Computed values

Crystal; Case; Theory; Remark; Result
MgCl2(10-14); top Mg atom (originally bonded to 5 Cl) carrying 2 OCH3 (the surface has 2 Cl fewer), 1.56 nm² cell; r²SCAN+rVV10; -; "Bader charge of the Mg atom 1.75 e; total Bader charge of the ligands -1.78 e; outward displacement of the Mg atom 0.13 Å; length of the Mg atom's shortest bond to the surface 2.44 Å; number of the Mg atom's remaining bonds to the surface 3"
clean Ga-adatom GaN(000-1)-(2×2) surface; neutral Mg atom on Ga's site, 1.05 nm² surface cell; r²SCAN+rVV10; the polar slab has an unscreened field; "Bader charge of the Mg atom (in an adatom's place) 1.67 e; Bader charge of the Mg atom (in the second atomic layer) 1.72 e; Bader charge of the Mg atom (in the fourth atomic layer) 1.69 e; Bader charge of the Mg atom (in the sixth atomic layer) 1.70 e"